Calculated properties

Al3P2As in P3m1, substitutional Sb on the P site (site 4 of 4), 1 in 16
functional: PET-MAD-S 1.6 (machine-learned potential)
ΔE_sub: 1.50 eV

AlB2-type hafnium diboride in P6/mmm, substitutional C on the B site, 1 in 16
functional: MACE-MPA-0 (machine-learned potential)
ΔE_sub: 1.82 eV

HfSSe in P3m1, substitutional P on the Se site, 1 in 9
functional: r2SCAN+D3(BJ)
ΔE_sub: 2.47 eV

rock-salt lead telluride, substitutional Ag on the Pb site, 1 in 16
functional: SevenNet-0 (machine-learned potential)
ΔE_sub: 0.94 eV

tetragonal zinc orthotitanate, substitutional Ga on the Zn site (4-fold site), 1 in 8
functional: MACE-MPA-0 (machine-learned potential)
ΔE_sub: -0.29 eV

L10 CuNi in P4/mmm, substitutional Au on the Cu site, 1 in 16
functional: DFT-PBE
remark: doubtful: it includes the strain energy of another functional's geometry
ΔE_sub: 0.17 eV

MoZrN2 in P-6m2, substitutional Cl on the N site, 1 in 18
functional: DFT-PBE
ΔE_sub: 3.37 eV

ordered Ta0.5Nb0.5Al3 in C2/m, substitutional Ge on the Al site (next to 8 Al, 1 Nb and 3 Ta), 1 in 18
functional: DFT-PBEsol
ΔE_sub: 0.56 eV

MnHfBe24 in C2/m, substitutional Ga on the Be site (site 5 of 10), 1 in 24
functional: DFT-PBE
ΔE_sub: 0.54 eV

Hf3ZrO8 in Pmm2, In substituting for Hf (site 1 of 2), 1 in 6
functional: DFT-r2SCAN
remark: doubtful: it includes the strain energy of another functional's geometry
ΔE_sub: 8.33 eV

In2GaSb3 in Cm, Sn substituting for Ga, 1 in 5
functional: DFT-PBE
remark: doubtful: it includes the strain energy of another functional's geometry
ΔE_sub: 0.37 eV

NbTi2N3 in I4/mmm, substitutional Sn on the Nb site, 1 in 5
functional: DFT-PBEsol
ΔE_sub: 5.22 eV

NaFeAs in P4/nmm, Cd substituting for Na, 1 in 8
functional: WC
remark: doubtful: it includes the strain energy of another functional's geometry
ΔE_sub: 0.91 eV

Zr5HfN6 in P-1, substitutional Ti on the Zr site (site 2 of 3), 1 in 10
functional: PET-MAD-S 1.6 (machine-learned potential)
ΔE_sub: 0.34 eV

hexagonal rhenium diboride, substitutional C on the B site, 1 in 16
functional: DFT-PBEsol
remark: doubtful
ΔE_sub: 1.55 eV

magnesium telluride (MgTe) in Cmc21, substitutional As on the Te site, under +1.5% of biaxial strain in the (10-10) plane, 1 in 16
functional: vdW-DF-cx
remark: doubtful: it includes the strain energy of another functional's geometry
ΔE_sub: 2.05 eV